clean In0.5Ga0.5P(110), reaction Ga(CH3)3(g) → Ga(CH3)2* + CH3* (dissociative adsorption; Ga(CH3)2 goes to the P atom and CH3 to the Ga atom) at two bonded surface atoms (bare Ga and bare P), 1.36 nm² cell
functional: r2SCAN+rVV10
remark: one random arrangement of the alloy
length of the newly formed Ga-P bond in the product: 2.31 Å
length of the newly formed C-Ga bond in the product: 1.97 Å